Mg2GeSiN4 in Pc / DFT (LDA) / CBM effective mass: 0.32 mₑ